Simulation summary

Task: estimate the HSE06 hybrid DFT result for TlHgZrF7 [Cmcm, #63].
Answer: computed Eg (direct) 5.50 eV, computed Eg^SOC 5.39 eV and computed direct band gap with SOC 5.48 eV